Calculated properties

With r²SCAN, we obtain for diyttrium carbide (Cmcm) a reflectance (450 nm) of 33 %, a reflectance (550 nm) of 36 %, a reflectance (633 nm) of 39 % and a reflectance (650 nm) of 39 %.
Calculations on La4P2SeBr (P2/m) with r2SCAN+rVV10 yield an interband ε2 (3 eV) of 4.2 and an interband ε2 (5 eV) of 7.4.
Calculations on La12Co6Cu (Im-3) with r²SCAN yield a quadrupole coupling size (Co) of 33.2 MHz, a highest NQR line (Co) of 7.08 MHz, a field gradient Vzz (Cu) of -0.17 ×10²¹ V/m², a field gradient's asymmetry (Cu) of 0.56, a quadrupole coupling size (Cu) of 0.882 MHz and a highest NQR line (Cu) of 0.463 MHz.
Calculations on EuNiSbH (P3m1) with r²SCAN yield a formation energy of -0.71 eV/atom.
Calculations on Ba2MnSnO6 (Fm-3m) with r2SCAN+U yield a shear modulus of 110 GPa, a Young's modulus of 270 GPa, a Poisson ratio of 0.22, a density of 6.97 g/cm³, a hydrostatic bulk modulus of 163 GPa and a universal anisotropy index of 0.04.
Calculations on SrNiOS (P4/nmm) with r²SCAN yield an energy above hull of 210 meV/atom, a cohesive energy of 4.68 eV/atom and a density of 4.69 g/cm³.
With r2SCAN+U, we obtain for CaCo2O4 (I41/a) a mean electron effective mass of 3.50 m_e.
Calculations on KBiZn4O7 (P63mc) with r²SCAN yield an electrons per atom (filled shells, Zn 3d) of 9.9, a band centre from the valence band top (filled shells, Zn 3d) of -4.37 eV, an electrons per atom (filled shells, O 2p) of 5.2 and a band centre from the valence band top (filled shells, O 2p) of -2.44 eV.
Calculations on Sc4AgIn3 (P4/mmm) with r²SCAN yield a bulk modulus of 75 GPa.
With r²SCAN, we obtain for TiMn2Co (F-43m) a unscreened plasma energy of free electrons of 2.62 eV, a lowest plasmon of 14.59 eV, a sunlight absorbed by an opaque piece of 42 %, a daylight through a 10 nm film of 18 % and a mean interband ε2 from 800 to 2500 nm of 37.
With HSE, we obtain for Cs3Sm2TbS6 (C2/m) (remark: 4f levels left out) a calculated band gap of 2.99 eV.
With r²SCAN, we obtain for Ti3CoNi2 (P4/mmm) a site moments (Co) of -1.39 μB and a site moments (Ni) of 0.11 μB.
Calculations on ZrSn2 (Fddd) with r²SCAN yield a states at Fermi level with spin-orbit coupling of 0.34 per eV per atom.
Calculations on NaTl3MnCl6 (R-3c) with r2SCAN+U+rVV10 yield a band centre from the valence band top (filled shells, Cl 3p) of -2.13 eV.
With r²SCAN, we obtain for HfCoGa (P-62m) a states at the Fermi level per eV per atom of its element (Hf 5d) of 0.58, a states at the Fermi level per eV per atom of its element (Co 3d) of 0.62, a states at the Fermi level per eV per atom of its element (Ga 4s) of 0.014 and a states at the Fermi level per eV per atom of its element (Ga 4p) of 0.40.
Calculations on MgW2Rh9 (P4/mmm) with r²SCAN yield a states at the Fermi level of 0.63 per eV per atom.